r2SCAN run on NiZrSi2 (#63) finished: shear modulus = 79 GPa, modulus of elasticity = 206 GPa
r2SCAN run on Y4CSe3 (#139) finished: shear modulus = 56 GPa, modulus of elasticity = 138 GPa
r2SCAN run on SrRuO4 (I41/a) finished: shear modulus = 27 GPa, modulus of elasticity = 73 GPa
r2SCAN run on BaMg6Zn2 (P4/mmm) finished: shear modulus = 19 GPa, modulus of elasticity = 49 GPa
PBEsol run on TaZrSb (#139) finished: shear modulus = 45 GPa, modulus of elasticity = 123 GPa
r2SCAN run on Sc2Pt (Pnma) finished: shear modulus = 29 GPa, modulus of elasticity = 78 GPa
r2SCAN run on Al3Co4Ge (#47) finished: shear modulus = 115 GPa, modulus of elasticity = 286 GPa
r2SCAN run on Y3GaN (Pm-3m) finished: shear modulus = 71 GPa, modulus of elasticity = 171 GPa
r²SCAN+rVV10 run on SbSiTe3 (#148) finished: shear modulus = 14 GPa, modulus of elasticity = 35 GPa
r²SCAN+rVV10 run on ScAuS2 (#166) finished: shear modulus = 17 GPa, modulus of elasticity = 48 GPa
r²SCAN+rVV10 run on Sn2GaTbO7 (#14) finished: shear modulus = 44 GPa, modulus of elasticity = 116 GPa
r²SCAN+rVV10 run on GaCoLa2O6 (#148) finished: shear modulus = 70 GPa, modulus of elasticity = 188 GPa
r2SCAN run on Sc4AsS3 (#139) finished: shear modulus = 61 GPa, modulus of elasticity = 153 GPa
r2SCAN run on RuCa2BaO5 (#71) finished: shear modulus = 70 GPa, modulus of elasticity = 178 GPa
r²SCAN+rVV10 run on Au7Rh (#225) finished: shear modulus = 20 GPa, modulus of elasticity = 59 GPa
r2SCAN run on PtAl7W12O48 (P1) finished: shear modulus = 37 GPa, modulus of elasticity = 82 GPa